PBEsol, with HSE06's band energies predicts that As$_{2}$Te$_{2}$S [R$\bar{3}$m] has a momentum relaxation time of electrons of 92 fs, a size of the Seebeck coefficient with 10¹⁸ electrons per cm³, by that model of 230 μV/K, an electrons' density-of-states mass on HSE06's bands of 0.16 mₑ, a weighted electron mobility, the mobility times the density-of-states mass to the power 3/2 of 75 cm²/(V s) and an electron mobility along c, where the crystal is tetragonal, trigonal or hexagonal of 460 cm²/(V s).